ordered Cd₀.₅Zn₀.₅Te (P3m1), at a temperature of 300 K by r2SCAN+rVV10 -> frequency ω at which the normalized cumulative κ_L reaches 50% 32 cm-1, frequency ω at which the normalized cumulative κ_L reaches 90% 75 cm-1